First-principles data

amorphous InGaZnO4, O atom (of a hydroxyl; neighbours Zn at 2.04 Å (which has 4 O), In at 2.10 Å (4 O); H at 0.992 Å; 0.99 Å from the defect) at interstitial H (charge -1; as a hydroxyl; nearest metals Zn at 2.6 Å, Ga at 2.7 Å, In at 2.7 Å, Zn at 2.8 Å and Ga at 2.8 Å) by LAK on r2SCAN geometries (remark: such values missed their lab check; a learned potential made the glass; metals trap two of the electrons, and in HSE06 such forms are almost never as stable as charge +1) -> quadrupole coupling C_Q of ¹⁷O 6.45 MHz, field-gradient asymmetry η 0.64